Simulation summary

| Compound | System | Theory | Remark | Piezoelectric charge constant d33 [pm/V] | Piezoelectric charge constant d31 [pm/V] | Piezoelectric charge constant d32 [pm/V] | Piezoelectric charge constant d15 [pm/V] | Piezoelectric charge constant d24 [pm/V] | Effective d33,f of a film clamped by its substrate, along c [pm/V] |
|---|---|---|---|---|---|---|---|---|---|
| La,Al-codoped polar orthorhombic (Pca2_1) HfO2 with La on 3.12% and Al on 3.12% of the cation sites and compensating vacancies on 1.56% of the O sites | mechanically free, single Hf30LaAlO63 SQS, monodomain, long axis as 1, polarization as 3, sign of P taken from the fluorite reference | HSE06 hybrid DFT | not checked against measurements | -2.1 | -3.3 | -2.3 | -3.3 | 4.5 | -3.67 |